Calculated properties

## Mn3 Sn2 V3 (Amm2), (001) biaxial strain, ε = -0.8%
DFT (PBEsol) results
lattice parameter a: 4.319 angstrom
lattice parameter b: 5.485 angstrom
lattice constant c: 9.489 angstrom
mass density: 8.200 g cm⁻³
mean nearest-neighbour distance: 2.445 angstrom
distance from manganese to the closest atom in its first coordination shell: 2.335 angstrom

## Au3 Be3 Cd1 Mn1 (R3)
DFT (PBEsol) results
volume: 13.8 A^3/atom